Computed values

1. monoclinic LaSb3Se6 (P21/m, #11): r2SCAN+rVV10 electron mass (along b) 0.20 m_e, electron mass (at 10° from [101]) 0.41 m_e, electron mass (at 10° from [10−1]) 3.1 m_e
2. monoclinic Zr-Au-Zn compound ZrAuZn3 (P21/m, #11): r²SCAN formation energy -0.3 eV/atom
3. Li2CeYF8 (I-4): r2SCAN+U field gradient Vzz (Y) -2.21 ×10²¹ V/m², field gradient's asymmetry (Y) 0.00
4. SrAg8Ga4 (I4/mmm): r²SCAN interband ε2 (3 eV) 6.8, interband ε2 (5 eV) 4.1